First-principles data

SnGeSi6 in P-42m, tetragonal, +0.75% [110] uniaxial strain by GFN1-xTB (tight binding) → volume 23.4 Å³ per atom
Zr5Al2C3 in R-3m, rhombohedral by SevenNet-l3i5 (machine-learned potential) → volume 16.7 Å³ per atom
Cs2Pb2ClBr5 in Fmm2, orthorhombic by DFT-PBEsol → volume 38.2 Å³ per atom
GeBiSbSe4 in R3m, rhombohedral, biaxial ε∥ = -0.75%, (0001) plane by PET-OMat-S (machine-learned potential) (remark: doubtful: it relaxed to a cell whose proportions differ from the given one's by over 8%) → volume 25.8 Å³ per atom